Calculated properties

Calculations on titanium platinum selenide (TiPt$_{2}$Se$_{6}$) [P$\bar{3}$m1] (-2.4% biaxial strain in the (0001) plane) with PBE+D3(BJ) yield an electronic density of states near the Fermi level (within about 0.2 eV) of 0.257 states/eV per atom, a strain energy E$_{s}$ of 12.54 meV per atom and a half-trace of the in-plane stress tensor (compression negative) of -4.047 GPa.

Calculations on tetragonal Bi$_{2}$Pd (-2.4% biaxial strain in the (001) plane) with PBE+D3(BJ) yield an electronic density of states near the Fermi level (within about 0.2 eV) of 0.398 states/eV per atom, a ⟨v$_{F}$⟩ of 9.176 10⁵ m/s, a strain energy E$_{s}$ of 8.313 meV per atom and a half-trace of the in-plane stress tensor (compression negative) of -2.377 GPa.

With AM05, we obtain for fluorite-type CoSi2 [Fm-3m] an electronic density of states near the Fermi level (within about 0.2 eV) of 0.339 states/eV per atom and a ⟨v$_{F}$⟩ of 7.552 10⁵ m/s.

With rSCAN, we obtain for TaNbAl$_{6}$ intermetallic [C2/m] an electronic density of states near the Fermi level (within about 0.2 eV) of 0.117 states/eV per atom.

With revTPSS, we obtain for NbMoN2 [P3m1] (+2.25% shear strain between [1-100] and [0001]) an electronic density of states near the Fermi level (within about 0.2 eV) of 0.322 states/eV per atom.

With rev-vdW-DF2, we obtain for CuO [Cmce] (-1.2% biaxial strain in the (001) plane) an electronic density of states near the Fermi level (within about 0.2 eV) of 0.782 states/eV per atom, a strain energy E$_{s}$ of 1.933 meV per atom and a half-trace of the in-plane stress tensor (compression negative) of -2.252 GPa.

Calculations on PdPt3Si4 [Amm2] (+2% uniaxial strain along [010], other dimensions held) with PBEsol (remark: doubtful) yield an electronic density of states near the Fermi level (within about 0.2 eV) of 0.144 states/eV per atom.

With PBE, we obtain for zirconium scandium indium carbide (ZrScInC) [P$\bar{6}$m2] (-3% biaxial strain in the (10-10) plane) an electronic density of states near the Fermi level (within about 0.2 eV) of 0.587 states/eV per atom.

Calculations on Pt3 Se4 Te2 [P$\bar{3}$m1] (+1.5% biaxial strain in the (0001) plane) with PBE+D3(BJ) (remark: doubtful: the k-mesh, or the interpolation on it, may be too coarse) yield an electronic density of states near the Fermi level (within about 0.2 eV) of 0.303 states/eV per atom.

With PBE+D3(BJ), we obtain for Au2 Ga2 S1 Se3 [P3m1] an electronic density of states near the Fermi level (within about 0.2 eV) of 0.343 states/eV per atom.

Calculations on a sheet of iron selenide (FeSe) (-1% biaxial strain in its plane) with PBEsol (remark: doubtful) yield an electronic density of states near the Fermi level (within about 0.2 eV) of 0.705 states/eV per atom, a strain energy E$_{s}$ of 2.022 meV per atom and an average in-plane stress (tensile positive) of -0.980 N/m.

With LDA+SOC, we obtain for actinium hydride (AcH$_{2}$) [Fm$\bar{3}$m] (-0.75% uniaxial strain along [111]) an electronic density of states near the Fermi level (within about 0.2 eV) of 0.301 states/eV per atom, a ⟨v$_{F}$⟩ of 5.657 10⁵ m/s, a strain energy E$_{s}$ of 0.318 meV per atom and a uniaxial normal stress (compression negative) of -0.823 GPa.

With PBEsol, we obtain for a sheet of WS2 (+6% uniaxial strain along a shortest lattice vector) an electronic density of states near the Fermi level (within about 0.2 eV) of 0.342 states/eV per atom, a strain energy E$_{s}$ of 32.02 meV per atom and a σ$_{2D}$ (uniaxial, tensile positive) of 5.180 N/m.

With PBEsol, we obtain for La$_{2}$Co$_{3}$ intermetallic [Cmce] (-2% biaxial strain in the (001) plane) an electronic density of states near the Fermi level (within about 0.2 eV) of 0.928 states/eV per atom, a spin polarization P close to the Fermi level of -31.16 %, a strain energy E$_{s}$ of 3.139 meV per atom and a half-trace of the in-plane stress tensor (compression negative) of -1.433 GPa.

With revPBE, we obtain for BaAu5 [P6/mmm] an electronic density of states near the Fermi level (within about 0.2 eV) of 0.479 states/eV per atom.

With PW91, we obtain for hafnium tantalum niobium silicide (HfTaNb$_{2}$Si$_{4}$) [Pmmm] an electronic density of states near the Fermi level (within about 0.2 eV) of 0.466 states/eV per atom.

With WC, we obtain for Fe$_{3}$CoPt$_{2}$ intermetallic [P3m1] an electronic density of states near the Fermi level (within about 0.2 eV) of 1.143 states/eV per atom, a spin polarization P close to the Fermi level of -62.70 % and a largest atomic spin magnetic moment of 2.785 μ_B.

With LDA, we obtain for cobalt nickel silicide (CoNi$_{2}$Si$_{6}$) [P$\bar{3}$m1] (+0.5% biaxial strain in the (0001) plane) an electronic density of states near the Fermi level (within about 0.2 eV) of 0.206 states/eV per atom.

With PBE, we obtain for molybdenum silicide (Mo$_{3}$Si) [Fm$\bar{3}$m] (on the lattice of Fe3Si) an electronic density of states near the Fermi level (within about 0.2 eV) of 0.481 states/eV per atom and a ⟨v$_{F}$⟩ of 6.211 10⁵ m/s.

Calculations on hexagonal niobium tungsten telluride NbWTe4 [#187] with vdW-DF-cx yield an electronic density of states near the Fermi level (within about 0.2 eV) of 0.567 states/eV per atom.

With WC, we obtain for TaNbCN [R3m] (+6.75% shear strain between [1-100] and [0001]) an electronic density of states near the Fermi level (within about 0.2 eV) of 0.300 states/eV per atom and a ⟨v$_{F}$⟩ of 7.460 10⁵ m/s.

Calculations on Mn2Cu3Ni3 [P-4m2] with PBE (remark: doubtful) yield an electronic density of states near the Fermi level (within about 0.2 eV) of 0.273 states/eV per atom and a spin polarization P close to the Fermi level of 49.40 %.

Calculations on As1 N1 Pb1 Zr1 [P3m1] with r2SCAN yield an electronic density of states near the Fermi level (within about 0.2 eV) of 0.389 states/eV per atom and a ⟨v$_{F}$⟩ of 7.338 10⁵ m/s.

Calculations on Ge1 Sn1 Te2 [Pmc2$_{1}$] with LDA (remark: doubtful) yield an electronic density of states near the Fermi level (within about 0.2 eV) of 0.029 states/eV per atom.